DFT results

Within r²SCAN, a Sn substitutional on P in Hg1 Na4 P2 (space group R-3m) (substitution level 1/8) is found to have a net spin magnetisation per cell of 0.999 μB and a highest spin magnetic moment among all atomic sites of 0.264 μB.

Within PBE+D3(BJ), neutral antisite Zn on the In sublattice in In2 S4 Zn1 (space group I4_1/amd) (28-atom supercell) (remark: doubtful: the moment doesn't fit the electron count, so bands are partly filled on this k-mesh) is found to have a net spin magnetisation per cell of 0.781 μB and a highest spin magnetic moment among all atomic sites of 0.110 μB.

Within PW91, a F substitutional on O (4-fold site) in Ge1 Li2 O3 (space group Cmc2_1) (substitution level 1/18) is found to have a net spin magnetisation per cell of 1 μB and a highest spin magnetic moment among all atomic sites of 0.383 μB.

A B substitutional on Si in α-cristobalite SiO2 (25% B substitution) was studied in GGA-PBEsol, where its net spin magnetisation per cell equals 1 μB and its highest spin magnetic moment among all atomic sites equals 0.147 μB.

A Bi substitutional on Ge in Ge1 Mg2 O6 Sn1 (space group R3) (substitution level 1/4) was studied in GGA-PBE, where its net spin magnetisation per cell equals 0.998 μB and its highest spin magnetic moment among all atomic sites equals 0.167 μB.

A neutral missing N atom in B1 YN (32-atom supercell) was studied in GGA-PBE (remark: doubtful), where its net spin magnetisation per cell equals 0.173 μB and its highest spin magnetic moment among all atomic sites equals 0.004 μB.

A neutral Al-on-Sb antisite (next to 1 Al and 3 In) in InAlSb2 (space group P3m1) (36-atom cell) was studied in GGA-PBEsol (remark: doubtful), where its net spin magnetisation per cell equals 0.237 μB and its highest spin magnetic moment among all atomic sites equals 0.020 μB.

Within PBE+D3, a neutral Cs interstitial in CsGaS2-mC16 (space group C2/c) (32-atom cell) is found to have a net spin magnetisation per cell of 0.998 μB and a highest spin magnetic moment among all atomic sites of 0.246 μB.

Neutral antisite Ge on the In sublattice (site 2 of 3) in Ge1 In3 Sb1 Se7 (space group P3m1) (36-atom supercell) was studied in GGA-PBEsol (remark: doubtful), where its net spin magnetisation per cell equals 0.225 μB and its highest spin magnetic moment among all atomic sites equals 0.023 μB.

Within r²SCAN, a neutral missing Ga atom in ordered Sc0.5Ga0.5N (space group R-3m) (28-atom supercell under +1% (0001) biaxial strain ({111} of the parent cubic lattice)) (remark: doubtful: the moment doesn't fit the electron count, so bands are partly filled on this k-mesh) is found to have a net spin magnetisation per cell of 1.97 μB and a highest spin magnetic moment among all atomic sites of 0.198 μB.

Within GGA-PBEsol, a N substitutional on O (site 2 of 2) in O3 Sr1 Ti1 (space group P4/mmm) (+1.5% biaxial strain in the (001) plane, 1/18 doping) is found to have a net spin magnetisation per cell of 1 μB and a highest spin magnetic moment among all atomic sites of 0.458 μB.

Within r²SCAN, a N substitutional on O (site 2 of 5) in B-type Sc2O3 (substitution level 1/18) is found to have a net spin magnetisation per cell of 1 μB and a highest spin magnetic moment among all atomic sites of 0.621 μB.

Within revPBE, a P substitutional on S (site 2 of 5) in a sheet of ordered Hf0.4Zr0.6S2 (substitution level 1/20) (remark: doubtful) is found to have a net spin magnetisation per cell of 0.310 μB and a highest spin magnetic moment among all atomic sites of 0.078 μB.

Within HSE, a Si substitutional on Sb (site 1 of 2) in Al4 As3 Ga1 Sb2 (space group Cm) (substitution level 1/6) (remark: doubtful) is found to have a net spin magnetisation per cell of 0.000 μB and a highest spin magnetic moment among all atomic sites of 0.040 μB.

Cl substituting for Se (site 1 of 5) in W4S3Se5 (space group P3m1) (6.67% Cl) was studied in DFT-LDA (remark: doubtful), where its net spin magnetisation per cell equals 0.001 μB and its highest spin magnetic moment among all atomic sites equals 0.000 μB.

Within PBEsol+D3(BJ), neutral antisite Al on the As sublattice (next to 1 Al and 3 B) in Al3 As2 B1 P2 (space group P3m1) (32-atom supercell) (remark: doubtful: the moment doesn't fit the electron count, so bands are partly filled on this k-mesh) is found to have a net spin magnetisation per cell of 1.556 μB and a highest spin magnetic moment among all atomic sites of 0.114 μB.